Simulation summary

| compound | symmetry | system | functional | remark | defect formation enthalpy ΔHf [eV] |
|---|---|---|---|---|---|
| HfSn3S4Se4 | P3m1 | neutral Se-site vacancy (site 1 of 4), supercell size: 36 atoms, reference: pure elements | HSE06+D3(BJ) | doubtful: it includes the strain energy of another functional's geometry | 1.7 |